| compound | symmetry | system | theory | result |
|---|---|---|---|---|
| cobalt metastannate (CoSnO3) | R-3, #148 | - | DFT (r2SCAN) | magnetic moment 0.00 μ_B/atom |
| MnFe2CoNi8 | Pmm2, #25 | +2.4% uniaxial strain along [010], other dimensions held | RPBE | D(E) averaged from about 0.4 eV below to about 0.4 eV above E_F 0.802 states/eV per atom; DOS spin polarization near E_F -43.74 %; largest local magnetic moment (spin contribution) 3.436 μB |